Simulation summary

amorphous-phase Ga₂O₃, O atom (bonded to 3 Ga; 2.78 Å from the defect) at interstitial H (charge -1; as a hydroxyl; nearest metals Ga at 2.4 Å, Ga at 2.5 Å, Ga at 2.7 Å, Ga at 2.7 Å and Ga at 2.8 Å); DFT-r2SCAN (remark: such values missed their lab check; a learned potential made the glass; metals trap two of the electrons); quadrupole coupling C_Q of ¹⁷O 5.50 MHz; field-gradient asymmetry η 0.37
amorphous In-Ga-O with In:Ga = 1:5, Ga atom (bonded to 5 O; to 4 O without the defect; 3.44 Å from the defect) at interstitial H (charge -1; as a hydroxyl; nearest metals Ga at 2.3 Å, Ga at 2.5 Å, Ga at 2.6 Å, Ga at 2.7 Å and Ga at 2.7 Å); LAK on r2SCAN geometries (remark: such values missed their lab check; a learned potential made the glass; metals trap two of the electrons, and in HSE06 such forms are almost never as stable as charge +1; includes a lasting rearrangement of the glass); quadrupole coupling C_Q of ⁷¹Ga -8.7 MHz